Computed values

1. bare β-Si3N4(0001), N atom (in C4H11NSi; bonded to 2 C and Si, and to Si of the surface) of reacted SiMe3(NMe2) (split into C4H11NSi (on N and Si), H (on N) and CH3 (on Si)), coverage 0.67 per nm²: HSE06 ΔSCF on r2SCAN+rVV10 geometries (remark: its lab check passed, but had no case like this; the surface is metastable, as it has a lower form; other products may be lower) N 1s BE (vs. E_vac of the adsorbate-free surface, one-point calibration to experiment) 406.60 eV, N 1s chemical shift referenced to the substrate's own N 1s line 3.94 eV
2. α-cristobalite SiO2(101) with 4.9 Q³ silanols/nm², N atom (in C7H19HfN2O; bonded to 2 C and Hf; one of 2 alike) of the adsorbed product of the step O-Hf(NEtMe)3* + MeOH → O-Hf(NEtMe)2(OMe)* + HNEtMe (earlier: Hf(NEtMe)4 binds at O-H and loses NEtMe as HNEtMe), adsorbate coverage of 0.61 per nm²: HSE06 ΔSCF on r2SCAN+rVV10 geometries (remark: its lab check passed, but had no case like this; the product may have lower forms) N 1s BE (vs. E_vac of the adsorbate-free surface, one-point calibration to experiment) 402.67 eV